Calculated properties

[DFT (r2SCAN)] Ca-Zn-Ga compound Ca4ZnGa (P4/mmm, No. 123): net magnetization = 0.08 μB per atom
[r2SCAN+U] Na2CaUF8 (sodium calcium uranium fluoride) (I-4m2, No. 119): calculated direct band gap = 1.92 eV, calculated band gap with SOC = 1.73 eV
[DFT (r2SCAN)] Os-Sn compound Os3Sn7 (Im-3m, No. 229): n(Os 5d) per atom summed over filled states = 7.3, normalized first moment of the occupied Os 5d projected density of states about EF = -2.11 eV, n(Sn 5s) per atom summed over filled states = 1.4, normalized first moment of the occupied Sn 5s projected density of states about EF = -7.20 eV, n(Sn 5p) per atom summed over filled states = 2.5, normalized first moment of the occupied Sn 5p projected density of states about EF = -3.38 eV
[hybrid DFT (HSE06)] CoBaO2Br (Cmcm, No. 63): calculated direct band gap = 3.68 eV
[r2SCAN+rVV10] AuZrTe2 (gold zirconium telluride) (Amm2, No. 38): mean net atomic charge of Au from Bader analysis = -0.60 e, mean net atomic charge of Zr from Bader analysis = 1.71 e, mean net atomic charge of Te from Bader analysis = -0.56 e
[r2SCAN+U] Pb3Mn5V2O16 (P-3m1): effective mass of electrons in the (001) plane = 0.97 m_e, conduction-band effective mass along c = 9.1 m_e
[DFT (r2SCAN)] Er2Cr2C3 (C2/m): shear modulus = 82.8 GPa, Young's modulus of elasticity = 212 GPa, ν = 0.28, crystallographic density Dx = 8.59 g/cm3, bulk modulus (K) = 161 GPa, universal anisotropy index (5G_V/GR + KV/KR − 6) = 0.56
[r2SCAN+rVV10] Ca4LaTe5 (calcium lanthanum telluride) (I4/mmm, No. 139): shortest Ca–Te bond length = 3.16 Å, shortest La–Te bond length = 3.18 Å
[DFT (r2SCAN)] BaNiCuSi (P63mc): unscreened Drude plasma energy = 4.68 eV, minimum principal-axis bare plasma energy ħω_p,min = 1.51 eV, lowest volume plasmon energy Ep = 11.05 eV, plasmonic quality factor −ε1/ε2 at 633 nm = 0.35, solar-weighted absorptance of an optically thick sample = 44 %, visible light transmittance of a 10 nm film = 45 %
[DFT (r2SCAN)] Ti-Ta-Fe compound TiTa3Fe4 (P4/mmm, No. 123): average volume of titanium atoms by Bader partitioning = 10.1 Å^3, average volume of tantalum atoms by Bader partitioning = 14.6 Å^3, average volume of iron atoms by Bader partitioning = 14.7 Å^3
[DFT (r2SCAN)] Y-Pt-In compound Y2PtIn (P4/mmm, No. 123): shear modulus = 31.2 GPa, Young's modulus of elasticity = 82.8 GPa, ν = 0.33, crystallographic density Dx = 8.44 g/cm3, bulk modulus (K) = 79.1 GPa, universal anisotropy index (5G_V/GR + KV/KR − 6) = 0.68
[r2SCAN+rVV10] C7H5CuN4S (P21/c, No. 14): n(H 1s) per atom summed over filled states = 0.6, hydrogen 1s band centre (filled states only, valence band top at zero) = -7.34 eV, n(S 3p) per atom summed over filled states = 4.4, sulfur 3p band centre (filled states only, valence band top at zero) = -3.77 eV
[DFT (r2SCAN)] Hf4Zr3N8 (hafnium zirconium nitride) (C2/m, No. 12): reflection dip wavelength λ_dip = 490 nm, minimum reflectance of the dip = 4 %
[DFT (r2SCAN)] Sr-Mg-Zn compound SrMg9Zn2 (I41/amd, No. 141): incompressibility = 40 GPa
[DFT (r2SCAN)] Ba-Mg-Ni compound BaMg2Ni9 (R-3m, No. 166): Drude plasma energy ħΩ_p = 3.09 eV, Fermi velocity vF (rms) = 2.52 ×10⁵ m/s, ρ0 × λ = 15.2 ×10⁻¹⁶ Ω m², minimum plasma frequency = 2.66 eV, maximum plasma frequency = 3.28 eV, resistivity–mean free path product along the best axis = 13.5 ×10⁻¹⁶ Ω m²
[DFT (r2SCAN)] Li3Y2PuS6 (lithium yttrium plutonium sulfide) (C2/m, No. 12): Pu magnetic moment = 4.70 Bohr magnetons
[DFT (r2SCAN)] Y6AgIn3 (P21/m): mean net atomic charge of Y from Bader analysis = 1.28 e, mean net atomic charge of Ag from Bader analysis = -2.20 e, mean net atomic charge of In from Bader analysis = -1.82 e
[DFT (r2SCAN)] Ca2Cu3Al (P63/mmc): imaginary part of the dielectric constant due to interband transitions at 0.5 eV = 97, imaginary part of the dielectric constant due to interband transitions at 0.75 eV = 76, imaginary part of the dielectric constant due to interband transitions at 1 eV = 41, imaginary part of the dielectric constant due to interband transitions at 1.25 eV = 23, imaginary part of the dielectric constant due to interband transitions at 1.5 eV = 15, imaginary part of the dielectric constant due to interband transitions at 2 eV = 16
[DFT (r2SCAN)] Y2Pd4AlSn3 (P-4m2): energy width ΔE of the hyperbolic window = 0.00 eV, average interband ε₂ between 800 and 2500 nm = 28
[DFT (r2SCAN)] CaLaAgSi3 (calcium lanthanum silver silicide) (Fmmm, No. 69): imaginary part of the dielectric constant due to interband transitions at 3 eV = 15, imaginary part of the dielectric constant due to interband transitions at 5 eV = 8.0
[DFT (r2SCAN)] Y-Sc-Ag compound YSc2Ag (P4mm, No. 99): formation energy per atom = -0.10 eV/atom
[DFT (r2SCAN)] SrBe2N2 (I4/mcm): average volume of strontium atoms by Bader partitioning = 16.8 Å^3, average volume of beryllium atoms by Bader partitioning = 1.7 Å^3, average volume of nitrogen atoms by Bader partitioning = 19.5 Å^3
[DFT (r2SCAN)] La-Ni-Cu compound LaNiCu (P-6m2, No. 187): mean net atomic charge of La from Bader analysis = 1.43 e, mean net atomic charge of Ni from Bader analysis = -0.78 e, mean net atomic charge of Cu from Bader analysis = -0.65 e
[r2SCAN+U] ordered Na2.5Li0.5CoCO7P (P1, No. 1): hole effective mass at 11° from the b axis = 36 m_e